MoNi<sub>2</sub>Al intermetallic (space group P4/mmm), shear strain of +3% between the [110] and [001] directions
functional: WC
near-Fermi-level density of states (DOS, window half-width ≈ 0.2 eV): 0.779 states/eV per atom
avg. Fermi velocity v<sub>F</sub>: 3.794 10⁵ m/s

Sr<sub>2</sub>ZrAlO<sub>6</sub> (strontium zirconium aluminum oxide) (space group Fm-3m)
functional: PET-OMAD-S (machine-learned potential)
cell volume per atom: 12 Å³ per atom

Pb<sub>2</sub>S<sub>5</sub>SeZn<sub>4</sub> (space group R3m)
functional: r2SCAN
frequency of the lowest Γ-point optical mode (negative values denote imaginary frequencies): -27.49 1/cm

Au<sub>3</sub>Cu intermetallic (space group P4/mmm)
functional: HSE06
remark: doubtful: it includes the strain energy of another functional's geometry
ΔH<sub>f</sub>: 0.0 eV/atom
experimental value: Au3Cu (phase not stated): formation enthalpy -16.1 kJ/mol (298 K)